DFT results

- tetragonal CrWF6 (space group I4/m): r2SCAN+U magnetization M 0.00 μ_B/atom
- CaNi2Si4 (space group I4/mmm): DFT (r2SCAN) mean atomic volume 17.9 Å³/atom